First-principles data

According to r2SCAN meta-GGA, monoclinic HfNbMo₂N₄ in P2/m (cell parameters taken from HfZrMo₂N₄) has a DOS near E_F (about ±0.2 eV) of 0.432 states/eV per atom.